DFT results

| Crystal | Symmetry | Case | Theory | Remark | Result |
|---|---|---|---|---|---|
| Na3AsS3 | P213 | Na vacancy, site 4a at 0.08 0.08 0.08 | r2SCAN with HSE06 band edges | further charges may be stable | number of unpaired electrons in the 0 charge state 1; number of unpaired electrons in the -1 charge state 0.00 |
| huanzalaite (magnesium tungsten oxide) | - | vacant O site, Wyckoff position 4g (0.28, 0.39, 0.06) | r2SCAN with HSE06 band edges | further charges may be stable | number of unpaired electrons in the +2 charge state 0.00; number of unpaired electrons in the +1 charge state 1; number of unpaired electrons in the 0 charge state 0.00 |
| Br3Cu3P4S3 | Pnma | vacant Cu site, 8d site (0.18, 0.02, 0.47) | r2SCAN with HSE06 band edges | further charges may be stable | number of unpaired electrons in the 0 charge state 1; number of unpaired electrons in the -1 charge state 0.00 |
| AlP3Sr3 | Cmce | P antisite on the Al site | r2SCAN+rVV10 with HSE06 band edges | further charges may be stable | number of unpaired electrons in the +2 charge state 0.00; number of unpaired electrons in the 0 charge state 0.00; number of unpaired electrons in the -1 charge state 1 |
| MgHgO2 | R-3m | Fe on Mg's site | r2SCAN with HSE06 band edges | - | number of unpaired electrons in the +1 charge state 5; number of unpaired electrons in the 0 charge state 4 |
| B2O6TiZn | P21/c | vacant Ti site | r2SCAN with HSE06 band edges | - | number of unpaired electrons in the +4 charge state 2; number of unpaired electrons in the +1 charge state 1; number of unpaired electrons in the 0 charge state 0.00; number of unpaired electrons in the -3 charge state 1; number of unpaired electrons in the -4 charge state 0.00 |
| Ca4GeN4 | P21/c | Ge antisite on the Ca site, atomic position 4e: 0.42, 0.24, 0.46 | r2SCAN with HSE06 band edges | - | number of unpaired electrons in the +2 charge state 0.00; number of unpaired electrons in the +1 charge state 1; number of unpaired electrons in the 0 charge state 0.00 |
| delafossite CuO2Rh | R-3m | Rh-site Co | r2SCAN with HSE06 band edges | - | number of unpaired electrons in the 0 charge state 0.00; number of unpaired electrons in the -1 charge state 3 |